Computed values

| Formula | Space group | Theory | Result |
|---|---|---|---|
| Li3AlF6 | Pna21 | DFT-r2SCAN | u_rms(Li) along a at 298 K 0.118 Å; RMS atomic displacement (Li, b axis, 298 K) 0.129 Å; rms displacement of Li along c at 298 K 0.119 Å; u_rms(Al) along a at 298 K 0.085 Å; RMS atomic displacement (Al, b axis, 298 K) 0.074 Å; rms displacement of Al along c at 298 K 0.072 Å |
| CsNi(CN)2Br | I4/mmm | DFT-r2SCAN | rms displacement of Cs along c at 298 K 0.350 Å; root-mean-square displacement of cesium perpendicular to the c axis at 298 K 0.161 Å; rms displacement of Ni along c at 298 K 0.154 Å; root-mean-square displacement of nickel perpendicular to the c axis at 298 K 0.090 Å; rms displacement of C along c at 298 K 0.157 Å; root-mean-square displacement of carbon perpendicular to the c axis at 298 K 0.106 Å |
| SrMn(PO4)2 | P-3 | r2SCAN+U | rms displacement of Sr along c at 298 K 0.099 Å; root-mean-square displacement of strontium perpendicular to the c axis at 298 K 0.108 Å; rms displacement of Mn along c at 298 K 0.073 Å; root-mean-square displacement of manganese perpendicular to the c axis at 298 K 0.058 Å; rms displacement of P along c at 298 K 0.076 Å; root-mean-square displacement of phosphorus perpendicular to the c axis at 298 K 0.063 Å |
| Ba2MgZrSe5 | Cmc21 | r2SCAN+rVV10 | u_rms(Zr) along a at 298 K 0.115 Å; RMS atomic displacement (Zr, b axis, 298 K) 0.097 Å; rms displacement of Zr along c at 298 K 0.116 Å; u_rms(Se) along a at 298 K 0.098 Å; RMS atomic displacement (Se, b axis, 298 K) 0.103 Å; rms displacement of Se along c at 298 K 0.107 Å |
| BaLa2Cr2O7 | I4/mmm | r2SCAN+U | rms displacement of O along c at 298 K 0.079 Å; root-mean-square displacement of oxygen perpendicular to the c axis at 298 K 0.085 Å |
| Ho3GaO6 | Cmc21 | DFT-r2SCAN | u_rms(O) along a at 298 K 0.077 Å; RMS atomic displacement (O, b axis, 298 K) 0.075 Å; rms displacement of O along c at 298 K 0.072 Å |
| Ba(NH3)2Br2 | R-3m | r2SCAN+rVV10 | rms displacement of Br along c at 298 K 0.153 Å; root-mean-square displacement of bromine perpendicular to the c axis at 298 K 0.130 Å |
| Ca3Al3NbSi2O14 | P321 | DFT-r2SCAN | rms displacement of Ca along c at 298 K 0.085 Å; root-mean-square displacement of calcium perpendicular to the c axis at 298 K 0.103 Å; rms displacement of Al along c at 298 K 0.070 Å; root-mean-square displacement of aluminum perpendicular to the c axis at 298 K 0.076 Å; rms displacement of Nb along c at 298 K 0.060 Å; root-mean-square displacement of niobium perpendicular to the c axis at 298 K 0.071 Å |
| NiV(BO3)2 | P-1 | r2SCAN+U | u_rms(B) along a at 298 K 0.061 Å; RMS atomic displacement (B, b axis, 298 K) 0.062 Å; rms displacement of B along c at 298 K 0.070 Å; u_rms(O) along a at 298 K 0.063 Å; RMS atomic displacement (O, b axis, 298 K) 0.066 Å; rms displacement of O along c at 298 K 0.075 Å |
| Ba10(PO4)6S | P-3 | DFT-r2SCAN | rms displacement of Ba along c at 298 K 0.090 Å; root-mean-square displacement of barium perpendicular to the c axis at 298 K 0.107 Å; rms displacement of P along c at 298 K 0.084 Å; root-mean-square displacement of phosphorus perpendicular to the c axis at 298 K 0.087 Å; rms displacement of O along c at 298 K 0.121 Å; root-mean-square displacement of oxygen perpendicular to the c axis at 298 K 0.131 Å |
| CoAl2Cr3S8 | R3m | DFT-r2SCAN | rms displacement of S along c at 298 K 0.078 Å; root-mean-square displacement of sulfur perpendicular to the c axis at 298 K 0.077 Å |
| K2PtF6 | P-3m1 | DFT-r2SCAN | rms displacement of K along c at 298 K 0.142 Å; root-mean-square displacement of potassium perpendicular to the c axis at 298 K 0.135 Å; rms displacement of Pt along c at 298 K 0.112 Å; root-mean-square displacement of platinum perpendicular to the c axis at 298 K 0.095 Å; rms displacement of F along c at 298 K 0.148 Å; root-mean-square displacement of fluorine perpendicular to the c axis at 298 K 0.142 Å |
| BaIn2Si3O10 | P21/m | DFT-r2SCAN | u_rms(Ba) along a at 298 K 0.086 Å; RMS atomic displacement (Ba, b axis, 298 K) 0.088 Å; rms displacement of Ba along c at 298 K 0.077 Å; u_rms(In) along a at 298 K 0.071 Å; RMS atomic displacement (In, b axis, 298 K) 0.071 Å; rms displacement of In along c at 298 K 0.065 Å |
| Mn3(PO4)2 | P21/c | r2SCAN+U | u_rms(Mn) along a at 298 K 0.098 Å; RMS atomic displacement (Mn, b axis, 298 K) 0.102 Å; rms displacement of Mn along c at 298 K 0.090 Å; u_rms(P) along a at 298 K 0.073 Å; RMS atomic displacement (P, b axis, 298 K) 0.072 Å; rms displacement of P along c at 298 K 0.079 Å |
| RuGa3 | P42/mnm | DFT-r2SCAN | rms displacement of Ru along c at 298 K 0.060 Å; root-mean-square displacement of ruthenium perpendicular to the c axis at 298 K 0.055 Å; rms displacement of Ga along c at 298 K 0.098 Å; root-mean-square displacement of gallium perpendicular to the c axis at 298 K 0.088 Å |
| orthorhombic perovskite BiInO3 | Pna21 | DFT-r2SCAN | u_rms(Bi) along a at 298 K 0.079 Å; RMS atomic displacement (Bi, b axis, 298 K) 0.081 Å; rms displacement of Bi along c at 298 K 0.085 Å; u_rms(In) along a at 298 K 0.070 Å; RMS atomic displacement (In, b axis, 298 K) 0.070 Å; rms displacement of In along c at 298 K 0.075 Å |